In the lab, unstrained Ta (Im-3m) shows a plasma energy of 6.2 eV. Within PBEsol, Ta [Im-3m] (+2% uniaxial strain along [001]) is found to have a density of states within about 0.2 eV of the Fermi energy of 1.339 states/eV per atom, a mean Fermi speed of 5.985 10⁵ m/s, a Drude ħω_p (rms average over x, y and z) of 9.014 eV, a Drude ħω_p (ab-plane component) of 9.113 eV, a Drude plasma frequency for light polarized along c of 8.811 eV and a direction-averaged ρλ of 4.171 10⁻¹⁶ Ω m².